DFT results

- Li2Si3GeAs6 (P1): HSE06 atomic volume 21.8 A^3/atom
- AlGaO2 (Imm2): LDA (remark: doubtful: it relaxed to a cell whose proportions differ from the given one's by over 8%) atomic volume 12.9 A^3/atom
- Y2C3N6 (R-3c): HSE06 atomic volume 16.2 A^3/atom
- InAlGaBP4 (Pm): GFN1-xTB (tight binding) atomic volume 20.3 A^3/atom
- BaSrSi4 (P2/m): mBEEF atomic volume 24.5 A^3/atom
- SrZn2Sn2 (P21/m): r2SCAN atomic volume 24.2 A^3/atom
- CuTeSeCl (P21/c): HSE06+D3 atomic volume 25.7 A^3/atom
- Ba2SrSnTe4 (Amm2): HSE06 atomic volume 40.1 A^3/atom
- AgCd2BSe4 (I-4): r2SCANh atomic volume 23.8 A^3/atom
- Y2Au2Bi (P4/mbm): PBEsol atomic volume 23.8 A^3/atom
- Ag2Al2Se3S (C2): PET-OMat-S (machine-learned potential) atomic volume 24.3 A^3/atom
- Fe2Pd8Pt (C2/m): PBEsol atomic volume 14.2 A^3/atom